First-principles data

We ran r²SCAN on a Ga atom (bonded to 5 O at 1.91 to 2.01 Å) in amorphous InGaZnO4 (defect-free, quenched sample 6) (remark: such values missed their lab check; a learned potential made the glass) and found that its C_Q(⁷¹Ga) is 22.2 MHz and its quadrupolar asymmetry parameter ηQ is 0.41.